DFT results

1. IrH(PF₃)₂_ads on iridium (111): r2SCAN+rVV10//rev-vdW-DF2 (remark: the same calculation in rev-vdW-DF2 missed its lab check; some starts fell apart, so it may be short-lived) energy of formation from Ir(s), HF(g), PH₃(g) and H₂(g) -6.32 eV
2. CH₃NCH_ads on cobalt (0001): rev-vdW-DF2 (remark: this method missed its lab check) formation energy E_f with respect to gaseous CH₄, NH₃ and H₂ 1.77 eV
3. Zr(CH3)Cp adsorbed on Si-terminated ZrSi2(021) (axes c < a < b): r2SCAN+rVV10//rev-vdW-DF2 (remark: the same calculation in rev-vdW-DF2 missed its lab check) formation energy w.r.t. Zr(s) + CH₄(g) + H₂(g) 3.98 eV
4. O interstitial in amorphous In-Ga-Zn-O (In:Ga:Zn = 3:2:1), at a site where it rests at charge 0 as a peroxide ion, with O bonded to In at 2.14 Å, In at 2.14 Å, and O bonded to Zn at 1.96 Å, In at 2.24 Å, Zn at 2.30 Å, Fermi level at the conduction band minimum, against ½O2: HISS (remark: a learned potential made the glass; not checked against measurements, and a related check on crystals missed; one site in one model) formation energy in charge state 0 1.19 eV, formation energy in charge state -2 -1.80 eV